Computed values

When a neutral O vacancy (site 1 of 6) in Hf2SnGeO8 [Pmmm] (24-atom cell, from the pure elements) is calculated with TPSS (remark: doubtful: it includes the strain energy of another functional's geometry), the defect formation enthalpy ΔHf is 3.94 eV.

We ran r²SCAN on rhombohedral Ga₄ZnAs₄S [R3m, No. 160] and found that its cell length a is 3.978 angstrom and its lattice parameter c is 48.59 angstrom.

When Y2Ni3Cu [P63/mmc] is calculated with HSE06, the D(E) averaged from about 0.4 eV below to about 0.4 eV above EF is 0.389 states/eV per atom.

When triclinic Pt₄SeS₅Te₂ [P1, No. 1] is calculated with HSE06+D3(BJ), the theoretical band gap Eg is 0.00 eV.